DFT (r2SCAN) gives an Au atom occupying a Ga lattice site in spinel ZnGa2O4 in #227 (25% Au) a mean distance from the doped site to its 6 nearest neighbours of 2.178 Å and a change in volume per atom of 5.988 %.

r2SCAN+rVV10 predicts that an Au atom occupying a Bi lattice site (site 2 of 2) in GeBi4Te7 in #164 (1 in 12) (remark: doubtful: the cells may differ in a second way, such as a distortion that only some of them made, so their differences needn't come from the stated change) has a mean distance from the doped site to its 6 nearest neighbours of 2.947 Å.

DFT-PBEsol predicts that a Ce atom occupying a Ta lattice site in Ta2O5 in #59 (12.5% Ce) has a mean distance from the doped site to its 6 nearest neighbours of 2.361 Å and a change in volume per atom of -0.580 %.

DFT (r2SCAN) predicts that a B atom occupying an Al lattice site in delafossite AgAlO2 in #166 (1 in 7) (remark: doubtful: a label or description may not fit the structure that was computed) has a mean distance from the doped site to its 6 nearest neighbours of 1.866 Å.

hybrid DFT (HSE06) predicts that Pb substituting for Sn in Sr2SnO4 in Cmce (1 in 4) (remark: doubtful: the cells may differ in a second way, such as a distortion that only some of them made, so their differences needn't come from the stated change) has a mean distance from the doped site to its 6 nearest neighbours of 2.139 Å.

DFT (r2SCAN) predicts that a Be atom occupying a Mg lattice site in spinel Mg2GeO4 (1 in 8) (remark: doubtful: the result may have an error that comes from the set-up or the analysis) has a mean distance from the doped site to its 6 nearest neighbours of 2.059 Å.

DFT (r2SCAN) predicts that Cd substituting for Si in SrSiO3 in Pm-3m (1 in 8) has a mean distance from the doped site to its 6 nearest neighbours of 2.312 Å and a change in volume per atom of 16.41 %.

DFT-PBEsol predicts that a K atom occupying a Ta lattice site in Zn3Ta2O8 in #15 (1 in 4) has a mean distance from the doped site to its 6 nearest neighbours of 2.681 Å and a change in volume per atom of 3.349 %.

DFT (r2SCAN) gives Mo substituting for Pd (site 1 of 2) in PtPd4Se8 in R-3m (6.25% Mo) (remark: doubtful: the result may have an error that comes from the set-up or the analysis) a mean distance from the doped site to its 6 nearest neighbours of 2.578 Å.

DFT-PBEsol predicts that an Al atom occupying a Sn lattice site (site 2 of 2) in SnF3 in #225 (1 in 8) has a mean distance from the doped site to its 6 nearest neighbours of 1.861 Å and a change in volume per atom of -21.19 %.

DFT (r2SCAN) gives a Re atom occupying a Sc lattice site in B1 ScSe (12.5% Re) a mean distance from the doped site to its 6 nearest neighbours of 2.607 Å and a change in volume per atom of 3.364 %.

DFT (r2SCAN) gives a C atom occupying a Se lattice site in AgInSe2 in #166 (3.85% C) a mean distance from the doped site to its 6 nearest neighbours of 2.394 Å and a change in volume per atom of -1.478 %.

DFT (r2SCAN) predicts that a Zn atom occupying an In lattice site (site 1 of 3) in In6GaSb7 in #12 (1 in 18) (remark: doubtful: a label or description may not fit the structure that was computed) has a mean distance from the doped site to its 6 nearest neighbours of 2.958 Å.

DFT-PBEsol gives a K atom occupying a Nb lattice site in ilmenite LiNbO3 (1 in 8) a mean distance from the doped site to its 6 nearest neighbours of 2.686 Å and a change in volume per atom of 5.088 %.

DFT (r2SCAN) predicts that a Cr atom occupying a W lattice site in WC-type WN (1 in 18) (remark: doubtful: the cell may not be fully relaxed) has a mean distance from the doped site to its 6 nearest neighbours of 2.227 Å.

DFT (r2SCAN) predicts that Hf substituting for Sn in rock-salt SnSe in Fm-3m (12.5% Hf) has a mean distance from the doped site to its 6 nearest neighbours of 2.712 Å and a change in volume per atom of 3.764 %.